Computed values

Calculations on the reaction Mo(C6H6)(CO)3* + O* → Mo(cyclo[CCHCHCHCHCH])(CO)3* + OH* on Mo(110) precovered with 9.1 O per nm² (1.75 nm² cell) with optB88-vdW//rev-vdW-DF2 (remark: the same calculation in rev-vdW-DF2 missed its lab check on clean surfaces' barriers; the barrier may be far too high, as the path may not begin at the reactant's lowest pose; the clean surface's cell may differ in width; it binds differently on the clean surface) yield an energy of the transition state less that on the clean surface, both relative to the gas of 1.83 eV.
Calculations on Ca and Zr co-doped wurtzite AlN (8.33% and 8.33% of cation sites, respectively) ((0001) film at +3% biaxial strain, one quasi-random Al40Ca4Zr4N48 cell, lowest unconstrained path found for polarization reversal in 48 formula units) with r2SCAN+rVV10 yield a volume per cation site (at the transition state) of 23.29 Å³, a c/a ratio (at the transition state) of 1.493 and a calculated band gap (at the transition state) of 2.6 eV.
Calculations on interstitial H complexed with Te at the As position in AlAs (charge 0, C3v symmetry) with PBEsol at r2SCAN's lattice yield a bond length H-Al (at the defect, 64-site cell, one k-point) of 1.707 Å.
Calculations on the reaction As-As + HF → As-F + H-As of one molecule with one As-As bond in non-crystalline As2Se3 (at one 2.55 Å bond picked for a low transition state, with the attacked As bonded to 2 Se and 1 As, and the leaving As to 2 Se and 1 As at angles of 101° and 103° to the bond, at the transition state) with r2SCAN+rVV10 (remark: a learned potential made the glass; other bonds change too; the highest of 3 saddles) yield a Bader charge of the attacked As of 0.44 e, a Bader charge of the leaving As of 0.40 e, a Bader charge of the molecule's F of -0.71 e and a Bader charge of the transferred H of 0.13 e.
Calculations on an N vacancy near the interface of pseudomorphic Al0.5Ga0.5N on GaN(0001) (4.2 Å into the GaN from interface 1, the Ga face, (0001), of GaN against Al0.5Ga0.5N, at a site bonded to 4 Ga) with r2SCAN meta-GGA (remark: one site in one model; one charge is only metastable; the same calculation in HSE06 missed its lab check) yield a transition level above valence band of GaN (+3/+2) of -0.07 eV, a transition level above valence band of GaN (+3/+1) of -0.09 eV, a transition level above valence band of GaN (+2/+1) of -0.11 eV, a transition level above valence band of GaN (+1/0) of 2.44 eV and a transition level above valence band of GaN (0/-1) of 2.58 eV.
With r2SCAN meta-GGA, we obtain for an O atom (bonded to 1 In and 3 Zn; 3.06 Å from the defect) at interstitial H (charge +1; as a hydroxyl; nearest metals Zn at 2.3 Å, Zn at 2.3 Å, Zn at 2.6 Å, In at 2.6 Å and In at 2.8 Å) in amorphous In-Zn mixed oxide with a molar In-to-Zn ratio of 1:1 (remark: not checked against measurements; a learned potential made the glass; without the cell's charged background, about 0.2 eV higher per unit of positive charge; with the core hole its sign may differ) an initial-state O 1s binding-energy shift (relative to its element's mean in the defect-free film) of 0.25 eV and an initial-state O 1s binding-energy shift (relative to the same atom without the defect) of -0.03 eV.
Calculations on a Ru atom (bonded to 4 O) of intact adsorbed RuO4 on TiN(111), with a full layer of NH in the places of the next N (coverage 1.08 per nm²) with r2SCAN ΔSCF on r2SCAN+rVV10 geometries (remark: not checked against measurements; an idealized termination; a bond of the surface opens; less sure for a transition metal in a compound) yield a core-level Ru 3d5/2 binding-energy shift (relative to Ru bonded to 4 O in gaseous RuO4, after adding the adsorbate-free surface's work function) of -10.40 eV, an initial-state part of the Ru 3d5/2 shift (relative to Ru bonded to 4 O in gaseous RuO4, after adding the adsorbate-free surface's work function) of -5.89 eV and a final-state (screening) part of the Ru 3d5/2 shift (relative to Ru bonded to 4 O in gaseous RuO4, after adding the adsorbate-free surface's work function) of -4.51 eV.
With TASK on r2SCAN geometries, we obtain for α-phase Ga2O3 (space group R-3c) with 3.12% of the Ga atoms replaced by Zr (1.3×10²¹ cm⁻³) (periodic array of neutral dopants, at the undoped r2SCAN lattice, no spin-orbit coupling) (remark: not checked against measurements) a Fermi level above the conduction band edge (undoped host with as many electrons in rigid bands) of 1.208 eV and a density of states at the Fermi level (undoped host with as many electrons in rigid bands) of 2e+21 per eV per cm³.
Calculations on aqueous H2O2 + NH3 oxidation of the Si–H bond of SiF3-H (3 further explicit waters, etchant at 1 mol/L, its parts already together, multistep oxidation) with ωB97M-V/SMD//B3LYP-D4 (remark: this method missed its lab check; probably too high, as this functional overestimates saddles with a long O-O bond) yield a Gibbs energy of the third transition state relative to the separated reactants (H-O forms, Si-H breaks, O-O breaks and H transfer, 25 °C) of 52.6 kJ/mol.
Calculations on substitutional S on the Cu sublattice at the Al-terminated θ-CuAl2(001)/TiN(001) coincidence interface (one solute atom per 0.72 nm², matched at 1:4 surface cells, rotated by 0°, TiN strained by 0.3% and 0.3%) with r2SCAN meta-GGA (remark: not checked against measurements; an idealized interface, with no sites tried inside the TiN) yield a free-surface segregation energy from its most stable form, off the lattice sites beside an empty Cu site, in bulk CuAl2 (negative if bound) (solute on the TiN fracture surface) of -1.05 eV.
Calculations on an In atom (bonded to 4 O; 2.95 Å from the defect) at interstitial H (charge -1; as H on metal; nearest metals In at 1.9 Å, In at 2.2 Å, Ga at 2.8 Å, Zn at 2.9 Å and In at 2.9 Å) in amorphous In-Ga-Zn oxide (In:Ga:Zn = 3:1:1) with r2SCAN meta-GGA (remark: not checked against measurements; a learned potential made the glass; usually not the lowest form at this charge; without the cell's charged background, about 0.2 eV higher per unit of positive charge; with the core hole its sign may differ) yield an initial-state In 1s binding-energy shift (relative to its element's mean in the defect-free film) of 0.16 eV and an initial-state In 1s binding-energy shift (relative to the same atom without the defect) of -0.05 eV.
Calculations on the etch step F(g) → F (on the site's own Si), with none of the surface's bonds parted (the first reaction of F• near the Si-Si back bond of (*Si)3SiCl) on Si(111), with one Cl on each top Si atom (1.15 nm² cell) with HSE06-D3(BJ)//r2SCAN+rVV10 (remark: this method missed its lab check on barriers; another bond may react more easily; its electronic state is in doubt; semilocal DFT tends to lower or remove radicals' barriers; the etchant has already bound at the start; the saddle may be that of another motion) yield an activation barrier (from the start of the path) of 0.40 eV and a transition-state energy (relative to the separated reactants) of -2.09 eV.
With r2SCAN+rVV10, we obtain for the etch step (*NH)3SiF + HF(g) + HF(g) → (*NH)2SiF2 + *NH2 + HF(g) (HF breaking the Si-N back bond, with a second HF as the proton's relay; NH in place of three of the site's O neighbours) on hydroxylated (101) surface of α-cristobalite SiO2 with 4.9 single silanol groups nm⁻² (1.63 nm² cell) (remark: this method missed its lab check on barriers; a higher saddle may lie on the way; the saddle covers only a later part of the step) an activation barrier (from the adsorbed state) of 0.44 eV and a transition-state energy (relative to the separated reactants) of -0.77 eV.
With r2SCAN meta-GGA, we obtain for Al/W co-substituted Pca2₁ Hf0.5Zr0.5O2 (Al on 6.25% of cation sites, W on 3.12% of cation sites) (stress-free, one quasi-random Zr15Hf14Al2WO64 cell, uniform polarization reversal through the tetragonal structure) (remark: not checked against measurements; the tetragonal structure is distorted) a switching barrier of 30.6 meV per formula unit, an energy of the reversed state relative to the start, with the dopants left in place of 13.1 meV per formula unit and a spontaneous polarization (half the charge switched along c) of 42.5 μC/cm².
With PBEsol + non-self-consistent spin-orbit coupling on rescaled r2SCAN geometries, we obtain for an unsupported Ø 0.86 nm nanowire with [001] axial orientation, made of orthorhombic IrSi in Pnma (26 atoms per repeat, as Ir13Si13) a density of states at the Fermi level of 0.549 states/(eV atom).
With r2SCAN meta-GGA, we obtain for a Zn atom (bonded to 4 O at 1.98 to 2.03 Å) in amorphous InGaZnO_x (In/Ga/Zn molar ratio 1/3/6) (defect-free, quenched sample 8) (remark: such values missed their lab check; a learned potential made the glass) a quadrupole coupling C_Q of ⁶⁷Zn of -15.0 MHz and a field-gradient asymmetry η of 0.71.